First-principles data

Within DD-RSH-CAM, a rhodium-on-strontium substitution in tausonite (strontium titanate) is found to have a distance between Rh and its nearest neighbor O in the 0 charge state of 2.12 Å, an off-center distance of the Rh dopant, charge state 0 of 0.96 Å, a distance between Rh and its nearest neighbor O in the -1 charge state of 2.06 Å and an off-center distance of the Rh dopant, charge state -1 of 1.65 Å.